At the PBE level, BaSr2P2O8 (R-3m) ((0001) in-plane biaxial strain of +1.5%) shows a mh* (harmonic average over directions) of 2.148 m0, a strain energy Es of 2.436 meV per atom and a mean in-plane stress σ∥ (positive = tensile) of 2.110 GPa.